Simulation summary

gas-phase reaction Si5H12 → Si(SiH3)3 + SiH3
functional: a collision-limit estimate on PBE0-D3(BJ)
remark: not checked against measurements
upper-bound log10 k(p→∞) at 200 °C, with k in s⁻¹: -13.8
upper-bound log10 k(p→∞) at 300 °C, with k in s⁻¹: -8.0
upper-bound log10 k(p→∞) at 400 °C, with k in s⁻¹: -4.0

gas-phase reaction TaF4(NH2) → TaF3(NH2) + F
functional: a collision-limit estimate on ωB97M(2)//PBE0-D3(BJ)
remark: not checked against measurements
upper-bound log10 k(p→∞) at 200 °C, with k in s⁻¹: -48.5
upper-bound log10 k(p→∞) at 300 °C, with k in s⁻¹: -36.9
upper-bound log10 k(p→∞) at 400 °C, with k in s⁻¹: -28.7

gas-phase reaction B(tBu)Cl2 → BCl2 + tBu
functional: a collision-limit estimate on CCSD(T)//PBE0-D3(BJ)
remark: not checked against measurements
upper-bound log10 k(p→∞) at 200 °C, with k in s⁻¹: -24.9
upper-bound log10 k(p→∞) at 300 °C, with k in s⁻¹: -17.1
upper-bound log10 k(p→∞) at 400 °C, with k in s⁻¹: -11.7

gas-phase reaction Ti(NCO)(NMe2)3 → Ti(NMe2)3 + NCO
functional: a collision-limit estimate on ωB97M-V//PBE0-D3(BJ)
remark: not checked against measurements; unsure, as CCSD(T) disagrees
upper-bound log10 k(p→∞) at 200 °C, with k in s⁻¹: -32.6
upper-bound log10 k(p→∞) at 300 °C, with k in s⁻¹: -23.6
upper-bound log10 k(p→∞) at 400 °C, with k in s⁻¹: -17.3